Simulation summary

an isolated pair of neutral B and Al atoms, lowest electronic state found, classical scattering by the repulsive part of the potential, Al striking B at rest, by laboratory energy by scalar-relativistic r²SCAN (remark: not checked against measurements) -> nuclear stopping cross section at 350 eV 241 eV Å², nuclear stopping cross section at 1049 eV 346 eV Å², nuclear stopping cross section at 3496 eV 454 eV Å², nuclear stopping cross section at 10488 eV 449 eV Å²
an isolated pair of neutral Rb and Hg atoms, lowest electronic state found, classical scattering by the repulsive part of the potential, Rb striking Hg at rest, by laboratory energy by scalar-relativistic r²SCAN (remark: not checked against measurements) -> nuclear stopping cross section at 143 eV 323 eV Å², nuclear stopping cross section at 428 eV 617 eV Å², nuclear stopping cross section at 1426 eV 1180 eV Å², nuclear stopping cross section at 4278 eV 1930 eV Å²
He–Li pair (neutral atoms, isolated), lowest-energy state found, classical scattering from the repulsive branch, He incident on Li at rest, as a function of laboratory energy by scalar-relativistic r²SCAN (remark: not checked against measurements) -> nuclear stopping cross section at 158 eV 33.9 eV Å², nuclear stopping cross section at 473 eV 30.2 eV Å², nuclear stopping cross section at 1577 eV 21.2 eV Å²
an isolated pair of neutral K and Lu atoms, lowest electronic state found, classical scattering by the repulsive part of the potential, K striking Lu at rest, by laboratory energy by scalar-relativistic r²SCAN (remark: not checked against measurements) -> nuclear stopping cross section at 122 eV 157 eV Å², nuclear stopping cross section at 367 eV 284 eV Å², nuclear stopping cross section at 1223 eV 506 eV Å², nuclear stopping cross section at 3670 eV 792 eV Å²
C–Ti pair (neutral atoms, isolated), lowest-energy state found, classical scattering from the repulsive branch, C incident on Ti at rest, as a function of laboratory energy by scalar-relativistic r²SCAN (remark: not checked against measurements) -> nuclear stopping cross section at 125 eV 75.6 eV Å², nuclear stopping cross section at 375 eV 132 eV Å², nuclear stopping cross section at 1251 eV 190 eV Å², nuclear stopping cross section at 3753 eV 226 eV Å²
an isolated pair of neutral He and Pd atoms, lowest electronic state found, classical scattering by the repulsive part of the potential, Pd striking He at rest, by laboratory energy by scalar-relativistic r²SCAN (remark: not checked against measurements) -> nuclear stopping cross section at 2759 eV 289 eV Å², nuclear stopping cross section at 8276 eV 456 eV Å², nuclear stopping cross section at 27588 eV 647 eV Å², nuclear stopping cross section at 82763 eV 701 eV Å²
Nb–Bi pair (neutral atoms, isolated), lowest-energy state found, classical scattering from the repulsive branch, Nb incident on Bi at rest, as a function of laboratory energy by scalar-relativistic r²SCAN (remark: not checked against measurements) -> nuclear stopping cross section at 144 eV 364 eV Å², nuclear stopping cross section at 433 eV 690 eV Å², nuclear stopping cross section at 1445 eV 1300 eV Å², nuclear stopping cross section at 4334 eV 2160 eV Å²
Ca–Sr pair (neutral atoms, isolated), lowest-energy state found, classical scattering from the repulsive branch, Sr incident on Ca at rest, as a function of laboratory energy by scalar-relativistic r²SCAN (remark: not checked against measurements) -> nuclear stopping cross section at 319 eV 610 eV Å², nuclear stopping cross section at 956 eV 1060 eV Å², nuclear stopping cross section at 3186 eV 1730 eV Å², nuclear stopping cross section at 9559 eV 2490 eV Å²